According to r²SCAN, YAg4Zn2 (I4/mmm) has a hyperbolic bandwidth of 0.00 eV and an average interband dielectric loss factor ε″ over the 800–2500 nm band of 38.

According to r²SCAN, Ca1 Mg6 Zn2 (P4/mmm) has a hyperbolic bandwidth of 0.00 eV and an average interband dielectric loss factor ε″ over the 800–2500 nm band of 40.

According to r²SCAN, CaIrZnGe (R3m) has a hyperbolic bandwidth of 0.00 eV and an average interband dielectric loss factor ε″ over the 800–2500 nm band of 30.

According to r²SCAN, CaIr2Ga3 (Cmcm) has a hyperbolic bandwidth of 0.00 eV and an average interband dielectric loss factor ε″ over the 800–2500 nm band of 41.

At the r²SCAN level, Ga1 Pt2 Si1 (Pmmn) shows a hyperbolic bandwidth of 0.24 eV and an average interband dielectric loss factor ε″ over the 800–2500 nm band of 14.

At the r²SCAN level, Mo1 Ta1 W2 (Pmmm) shows a hyperbolic bandwidth of 0.00 eV and an average interband dielectric loss factor ε″ over the 800–2500 nm band of 32.

According to r²SCAN, Ir3 Ni5 (P4/mmm) has a hyperbolic bandwidth of 0.00 eV and an average interband dielectric loss factor ε″ over the 800–2500 nm band of 72.

At the r²SCAN level, In6 La5 Mg1 (Immm) shows a hyperbolic bandwidth of 0.00 eV and an average interband dielectric loss factor ε″ over the 800–2500 nm band of 41.

At the r²SCAN level, Ca1 Ga2 Ir1 Ru1 (P4/nmm) shows a hyperbolic bandwidth of 0.00 eV and an average interband dielectric loss factor ε″ over the 800–2500 nm band of 43.

According to r2SCAN+rVV10, Cs1 Se1 Te1 Tl2 (P2₁/m) has a hyperbolic bandwidth of 0.72 eV and an average interband dielectric loss factor ε″ over the 800–2500 nm band of 1.4.

According to r²SCAN, Ca4ScAg5 (P4/mmm) has a hyperbolic bandwidth of 0.00 eV and an average interband dielectric loss factor ε″ over the 800–2500 nm band of 17.

At the r²SCAN level, Ag3 La4 Pt1 (Pmm2) shows a hyperbolic bandwidth of 0.00 eV and an average interband dielectric loss factor ε″ over the 800–2500 nm band of 37.

At the r2SCAN+rVV10 level, Bi2 Cu2 La1 O4 Se2 (I4/mmm) shows a hyperbolic bandwidth of 0.43 eV and an average interband dielectric loss factor ε″ over the 800–2500 nm band of 3.0.

According to r²SCAN, Pd1 Se1 (P6₃/mmc) has a hyperbolic bandwidth of 0.00 eV and an average interband dielectric loss factor ε″ over the 800–2500 nm band of 47.

According to r²SCAN, Ag1 Ni1 Y2 (P2₁/m) has a hyperbolic bandwidth of 0.00 eV and an average interband dielectric loss factor ε″ over the 800–2500 nm band of 37.

According to r²SCAN, HfTi2Ga (P4/mmm) has a hyperbolic bandwidth of 0.00 eV and an average interband dielectric loss factor ε″ over the 800–2500 nm band of 46.

At the r²SCAN level, Ag5 Ba4 Pd2 (P2/m) shows a hyperbolic bandwidth of 0.00 eV and an average interband dielectric loss factor ε″ over the 800–2500 nm band of 21.

According to r²SCAN, Au3 Ba2 Sn6 (P6̄2m) has a hyperbolic bandwidth of 0.00 eV and an average interband dielectric loss factor ε″ over the 800–2500 nm band of 37.

According to r²SCAN, Nb5 Pd2 (I4/mmm) has a hyperbolic bandwidth of 0.00 eV and an average interband dielectric loss factor ε″ over the 800–2500 nm band of 52.

According to r²SCAN, Ga1 La1 Ni3 (Imma) has a hyperbolic bandwidth of 0.00 eV and an average interband dielectric loss factor ε″ over the 800–2500 nm band of 48.

At the r²SCAN level, FeNi (P63/mmc) shows a hyperbolic bandwidth of 0.00 eV and an average interband dielectric loss factor ε″ over the 800–2500 nm band of 32.

At the r²SCAN level, Cu1 La2 Pd3 Si4 (P4̄m2) shows a hyperbolic bandwidth of 0.00 eV and an average interband dielectric loss factor ε″ over the 800–2500 nm band of 27.

According to r²SCAN, Ca5InGa4 (P4/mmm) has a hyperbolic bandwidth of 0.00 eV and an average interband dielectric loss factor ε″ over the 800–2500 nm band of 15.

According to r²SCAN, Ga4 Pt2 Sr3 (C2/m) has a hyperbolic bandwidth of 0.00 eV and an average interband dielectric loss factor ε″ over the 800–2500 nm band of 28.

At the r2SCAN+rVV10 level, Au1 Bi2 Sm1 (P4/nmm) shows a hyperbolic bandwidth of 0.00 eV and an average interband dielectric loss factor ε″ over the 800–2500 nm band of 35.

According to r²SCAN, Au4 Ge1 La2 Zn3 (P4̄m2) has a hyperbolic bandwidth of 0.00 eV and an average interband dielectric loss factor ε″ over the 800–2500 nm band of 48.

At the r²SCAN level, Ir1 Mg1 Ni2 (Cmmm) shows a hyperbolic bandwidth of 0.00 eV and an average interband dielectric loss factor ε″ over the 800–2500 nm band of 44.

According to r²SCAN, Ba1 Ga1 Ge1 Pt2 (I4mm) has a hyperbolic bandwidth of 0.00 eV and an average interband dielectric loss factor ε″ over the 800–2500 nm band of 23.

At the r2SCAN+rVV10 level, Ca6 O2 Sb3 (I4/mmm) shows a hyperbolic bandwidth of 0.00 eV and an average interband dielectric loss factor ε″ over the 800–2500 nm band of 3.5.

At the r²SCAN level, Ag2 Ti1 (P4/nmm) shows a hyperbolic bandwidth of 0.00 eV and an average interband dielectric loss factor ε″ over the 800–2500 nm band of 35.

At the r²SCAN level, B1 Ga1 Ni5 (P4/mmm) shows a hyperbolic bandwidth of 0.00 eV and an average interband dielectric loss factor ε″ over the 800–2500 nm band of 43.

According to r²SCAN, Mg1 Ni3 Sn4 Sr2 (P4̄m2) has a hyperbolic bandwidth of 0.00 eV and an average interband dielectric loss factor ε″ over the 800–2500 nm band of 27.